Computed values

With r²SCAN, we obtain for MgCdZnTe3(010) (space group Cm, monoclinic) (6.7 Å slab) an electron affinity of 3.4 eV.
Calculations on La substituting for Sr in Sr2Pt3Sn (space group R-3m) (1 in 8) with vdW-DF2 yield a density of states within about 0.4 eV of the Fermi level of 0.465 states/eV per atom.
With r²SCAN, we obtain for HfMn2(10-10) (space group P63/mmc, hexagonal) (12.6 Å slab) (remark: doubtful: the cell isn't fully relaxed) a work function of 3.8 eV.
With GGA-PBEsol, we obtain for Zr2PtPdGa2 (space group P-6m2, hexagonal) a density of states within about 0.2 eV of the Fermi level of 0.542 states/eV per atom.
Calculations on a neutral B vacancy in Y2Pt2Pd4B (space group I4/mmm) (36-atom cell, from the pure elements) with PET-MAD-S 1.6 (machine-learned potential) yield a formation energy of 0.6 eV.
Calculations on a sheet of Sn3ZnO4 (space group Amm2) (3 layers) with rVV10 yield a hole mass (harmonic mean over directions) of 6.067 m_e.
Calculations on Rb2AcOsO6 (space group Fm-3m) with SevenNet-l3i5 (machine-learned potential) (remark: without LO-TO splitting) yield a highest zone-center phonon of 741 cm-1.
With HSE, we obtain for lead at the aluminum position (next to 8 Al and 4 Cu) in CuAl7 (space group Cm, monoclinic) (1/42 substitution) a substitution energy of 1.4 eV.
Calculations on PtAg3(311) (space group Pm-3m, cubic) (4.8 Å slab) with GGA-PBEsol yield a work function of 4.6 eV.
With MACE-MPA-0 (machine-learned potential), we obtain for BaSrPdGa (space group R3m, rhombohedral) a lowest optical phonon at the zone centre (negative if imaginary) of 55.96 cm⁻¹.
With rev-vdW-DF2, we obtain for a neutral hafnium antisite on the niobium site (site 1 of 3) in HfNb3WC5 (space group R3m, rhombohedral) (supercell of 40 atoms) a density of states within about 0.4 eV of the Fermi level of 0.319 states/eV per atom.
Calculations on TaMnGe(10-10) (space group P-62m, hexagonal) (16.7 Å slab) with r²SCAN yield a calculated band gap of 0.0 eV.
Calculations on ordered In0.2Ga0.2Al0.6As (space group Cm, monoclinic) with HSE yield a calculated band gap of 1.9 eV.
With r²SCAN, we obtain for hafnium at the tellurium position in paratellurite (tellurium dioxide) (1/8 substitution) (remark: doubtful) a substitution energy of -7.4 eV.
With r²SCAN, we obtain for a neutral missing oxygen atom (next to 1 Ti and 1 Zr) in ordered BaZr0.5Ti0.5O3 (space group P4mm, tetragonal) (supercell of 30 atoms) a mean outward shift of the defect site's first shell of neighbours of 0.120 Å and a largest shift of a host atom of 0.135 Å.
Calculations on Hg substituting for Ga in RhCoZnGa (space group F-43m) (1 in 8) with r²SCAN+SOC (remark: doubtful) yield a substitution energy of 2.2 eV.
With SOGGA, we obtain for ordered Cd0.2Hg0.4Zn0.4Se (space group R3m, rhombohedral) (remark: doubtful: it includes the strain energy of another functional's geometry) a formation energy of -0.4 eV/atom.
Calculations on a neutral Te vacancy (site 2 of 2) in a sheet of In8Te2Se3S3 (32-atom cell) with vdW-DF2 yield a calculated widest gap near the Fermi level of 0.703 eV and a calculated gap between filled and empty levels of 0.703 eV.
With GGA-PBEsol, we obtain for cadmium at the aluminum position (site 2 of 7) in MoAl4 (space group P1, triclinic) (1/24 substitution) (remark: doubtful: it relaxed to a cell whose proportions differ from the given one's by over 8%) a density of states within about 0.4 eV of the Fermi level of 0.412 states/eV per atom.
Calculations on molybdenum at the aluminum position in D03 Cu3Al (1/8 substitution) with r²SCAN yield a lattice constant a of 5.801 Å, a mean distance from the doped site to its 8 nearest neighbours of 2.571 Å and a change in volume per atom of 0.967 %.
Calculations on V2AgO6(100) (space group P-1, triclinic) (6.9 Å slab) with HSE (remark: doubtful) yield an electron affinity of 6.2 eV.
Calculations on the (10-10) surface of Ca3Ag3AsSb2 (space group P-62m) (19.0 Å film) with HSE (remark: doubtful: it includes the strain energy of another functional's geometry) yield a surface energy of 0.8 J/m2.
Calculations on sodium at the germanium position (6-fold site) in γ-germanium(IV) nitride (space group Fd-3m, cubic) (1/12 substitution) with r²SCAN yield a lattice constant a of 8.278 Å, a mean distance from the doped site to its 6 nearest neighbours of 2.205 Å and a change in volume per atom of 2.279 %.
Calculations on a neutral F vacancy (site 3 of 3) in Na3AlF6 (space group P21/c) (40-atom cell, from the pure elements) with SevenNet-l3i5 (machine-learned potential) yield a formation energy of 5.1 eV.